Simulation summary

[r2SCAN meta-GGA] LaY5As6 (No. 12), -1% biaxial strain in the (010) plane: length of lattice vector a = 7.143 Å, b-axis length = 12.57 Å, lattice constant c = 7.143 Å, density = 5.673 g/cm^3, average nearest-neighbor distance = 2.893 Å, shortest As–neighbor distance in the first coordination shell = 2.858 Å